Simulation summary

Calculations on an O atom (bonded to 2 Ga and 1 Zn; 2.37 Å from the defect) at an O vacancy (charge +2; the missing O was bonded to 2 Ga and 1 Zn; nearest metals Ga at 1.8 Å, Zn at 2.5 Å, Ga at 2.6 Å, Ga at 2.7 Å and Ga at 3.4 Å) in amorphous Ga-Zn oxide (Ga:Zn = 1:1) with LAK on r²SCAN geometries (remark: such values missed their lab check; a learned potential made the glass; includes a lasting rearrangement of the glass) yield an oxygen-17 quadrupolar coupling C_Q of 4.76 MHz. With HSE06-D3(BJ)//r²SCAN+rVV10, we obtain for the reaction OH* + NH3 → NH2* + H2O (surface group's replacement) on hydroxylated anatase TiO<sub>2</sub>(001) with 4.7 terminal OH/nm² (1.28 nm² surface cell) (remark: not checked against measurements; a barrierless path may exist; the barrier may be largely the molecule's release from another site) a transition-state energy relative to the adsorbed state of 1.28 eV, an energy of the transition state above the separated reactants of 0.45 eV, a reverse activation energy from the adsorbed products of 0.12 eV and an overall reaction barrier, maximum energy rise from any state to a subsequent state, including product desorption of 1.57 eV.